First-principles data

[r²SCAN] monoclinic Rh₂CuNb₃ (space group C2/m, no. 12): V/N = 15.4 Å³ per atom